Computed values

Al4As5Ga in Imm2, (100)-oriented surface, 8.0 Å film; PBE; E_vac − E_VBM: 5.28 eV